PBEsol gives a neutral Ge-on-Pd antisite (5-fold site) in La2Pd3Ge5 (C2/c) (40-atom cell) a near-Fermi-level density of states (DOS, window half-width ≈ 0.4 eV) of 0.340 states/eV per atom.
r²SCAN gives a neutral Hf monovacancy (V$_\text{Hf}$) in Hf$_{2}$AgZn$_{2}$ (P4/mbm) (30 atoms per supercell) a near-Fermi-level density of states (DOS, window half-width ≈ 0.4 eV) of 0.642 states/eV per atom.
HSE06 predicts that Si substituting for Ge in Ti4Co7Ge6 (Im-3m) (1 in 12) has a near-Fermi-level density of states (DOS, window half-width ≈ 0.4 eV) of 0.576 states/eV per atom.
r2SCAN-L predicts that HfZr$_{2}$MoC$_{4}$ (R3m) has a near-Fermi-level density of states (DOS, window half-width ≈ 0.4 eV) of 0.254 states/eV per atom.